transition-state theory on HSE06-D3(BJ)//r²SCAN+rVV10 gives the reaction O-GaMe2* + tBuOH → O-GaMe(OtBu)* + CH4 (co-reactant's ligand exchange; following O-H* + GaMe3 → O-GaMe2* + CH4; the grafted Ga is bonded to one O and one OH of the surface) on SiO2(101) (α-cristobalite, 4.9 single silanols/nm²) (1.63 nm² supercell) (remark: r2SCAN+rVV10 missed its lab check on barriers) a log10 of the rate constant (s⁻¹) for reaction from the adsorbed state at 100 °C of -2.3, a log10 of the rate constant (s⁻¹) for reaction from the adsorbed state at 200 °C of 0.9, a log10 of the rate constant (s⁻¹) for reaction from the adsorbed state at 300 °C of 2.9 and a log10 of the rate constant (s⁻¹) for reaction from the adsorbed state at 400 °C of 4.4.

transition-state theory on RPBE//r²SCAN+rVV10 predicts that the reaction N-AlEt2* + NH3 + NH3 → N-AlEt(NH2)* + C2H6 + NH3 (co-reactant's ligand exchange; following N-H* + AlEt3 → N-AlEt2* + C2H6; the grafted Al is bonded to one N and two NH2 of the surface) on β-Si3N4(0001) (NH2: 6.0/nm², NH: 6.0/nm²) (1.50 nm² supercell) (remark: r2SCAN+rVV10 missed its lab check on barriers; other bonds change too) has a log10 of the rate constant (s⁻¹) for reaction from the adsorbed state at 100 °C of -3.5, a log10 of the rate constant (s⁻¹) for reaction from the adsorbed state at 200 °C of -0.2, a log10 of the rate constant (s⁻¹) for reaction from the adsorbed state at 300 °C of 2.0 and a log10 of the rate constant (s⁻¹) for reaction from the adsorbed state at 400 °C of 3.5.

transition-state theory on HSE06-D3(BJ)//r²SCAN+rVV10 predicts that the reaction SiH2Cl* → SiHCl* + H* (decomposition of an adsorbed fragment; the group's H moves to a surface Ge atom that is bonded to its site, and its Si atom bonds to a surface Ge atom that is bonded to its site) at neighbouring atoms of two dimers in one row (Ge-SiH2Cl and Ge-Cl) on otherwise clean Ge(001)-2×1 (2.56 nm² cell) (remark: r2SCAN+rVV10 missed its lab check on barriers; a state with two lone dangling bonds may have a lower, spin-polarized form; the reference surface relaxed to a lower form) has a lg(k/s⁻¹) at 300 °C of 6.3, a lg(k/s⁻¹) at 400 °C of 7.2 and a lg(k/s⁻¹) at 500 °C of 7.9.